DFT results

crystal, system, method, isotropic ¹³C hyperfine coupling constant [MHz], dipolar ¹³C hyperfine coupling constant T (A∥ = a_iso + 2T) [MHz], net spin within the atom's Voronoi cell [electrons], s-orbital spin population in the atom's PAW sphere [electrons], p-orbital spin population in the atom's PAW sphere [electrons]
diamond (carbon), "oxygen–beryllium defect pair (O_C–Be_C), charge +1, spin 1/2, about Cs symmetry, nucleus: C with 4 C at 1.53 to 1.56 Å, 2.42 Å from the atom with the most spin, mean of 2 alike", HSE06, 15.9, 5.27, 0.036, 0.003, 0.026
3C-carborundum, "silicon antisite on the carbon site (Si_C), 3C polytype, charge +1, spin 1/2, about Cs symmetry, nucleus: C with 4 Si at 1.85 to 1.90 Å, 3.18 Å from the atom with the most spin", HSE06, 9.43, 6.66, 0.059, 0.002, 0.035